Computed values

an O dangling bond (backed by one Hf) with Cl in place of the O near the interface of amorphous HfO2 on monolayer WS2, 2.0 Å into the amorphous HfO2 from interface 1 / HSE06+D3(BJ) (remark: one site in one model; shallow levels aren't counted) / most stable charge state from VBM to CBM of ML WS2: 0.00 e